DFT results

When sulfur replacing oxygen in ZnInGaO4 (space group R3m, #160) (ordered model, (1 Ga + 3 Zn)-coordinated O site, neutral) is calculated with HSE06 (partly with r2SCAN force constants) + T-matrix (remark: not checked against measurements; the real, disordered material conducts heat much less well), the ν_res, lowest resonant scattering frequency of phonons, sharp or broad, from phase shifts is 2.6 THz.